Simulation summary

formula & case & functional & remark & ¹⁷O quadrupole coupling C_Q (eQV_zz/h) [MHz] & η (EFG) \\
\hline
low-density non-crystalline InGaZnO4 (mass density 5.24 g/cm³) & O atom (bonded to 2 In and 1 Ga; to 2 In, 1 Ga and 1 Zn without the defect; 3.73 Å from the defect) at interstitial H (charge +1; as a hydroxyl; nearest metals In at 2.8 Å, Zn at 2.9 Å, In at 3.0 Å, Zn at 3.0 Å and In at 3.1 Å) & r²SCAN & such values missed their lab check; a learned potential made the glass; includes a lasting rearrangement of the glass & 5.21 & 0.45 \\